rev-vdW-DF2 gives acac ligand detachment from Ir(acac)3* to give Ir(acac)2* + acac* on Ir(111) with Si preadsorbed at 7.4 × 10¹⁴ atoms/cm² (1.61 nm² cell, acac: acetylacetonate) (remark: DFT didn't follow the whole path) a r(Ir···O) of the scissile bond in the transition structure of 2.03 Å, a magnitude of the TS imaginary frequency with the slab atoms held fixed of 184 cm-1, a q_ads(TS), net Bader charge of -1.25 e and a ΔE_ZPE‡ for the forward reaction of -0.04 eV.